Simulation summary

- diamond (carbon), Cr on a lattice site (Cr_{C}), neutral charge state, spin magnetic moment 2 μB: HSE06 (partly with r²SCAN force constants) + T-matrix (remark: not checked against measurements; leaves out scattering by the defect's spin or reorientation; from a small supercell, whose images affect the defect strongly) ν_res for phonon scattering 7.1 THz